## ordered Sc0.125Al0.875N in Cm, As_{Sc} center, atomically ordered alloy
r2SCAN meta-GGA results
d_NN(As–N) at q = +2: 1.81 Å
off-centre displacement of the As atom at charge +2: 0.05 Å
d_NN(As–N) at q = 0: 1.91 Å
off-centre displacement of the As atom at charge 0: 0.03 Å
d_NN(As–N) at q = -2: 1.98 Å
off-centre displacement of the As atom at charge -2: 0.57 Å